(100)-oriented PbSnO3 surface [C2/m], 18.8 Å thick layer
functional: r2SCAN
average nearest-neighbor distance ⟨d_NN⟩: 2.105 angstrom
slab thickness d between the centres of the outermost atoms: 17.11 angstrom
minimum interatomic distance: 2.000 angstrom

Sc4SiSe3 [I4/mmm], (100) surface, 10.8 Å film
functional: r2SCAN
average nearest-neighbor distance ⟨d_NN⟩: 2.644 angstrom
slab thickness d between the centres of the outermost atoms: 8.492 angstrom
minimum interatomic distance: 2.545 angstrom

(100)-oriented YInV2O8 surface [I-4m2], 10.5 Å thick layer
functional: HSE06
average nearest-neighbor distance ⟨d_NN⟩: 1.777 angstrom
slab thickness d between the centres of the outermost atoms: 9.321 angstrom
minimum interatomic distance: 1.627 angstrom

LaRhGe [C2/m], (010) surface, 8.8 Å film
functional: r2SCAN
average nearest-neighbor distance ⟨d_NN⟩: 2.516 angstrom
slab thickness d between the centres of the outermost atoms: 6.837 angstrom
minimum interatomic distance: 2.420 angstrom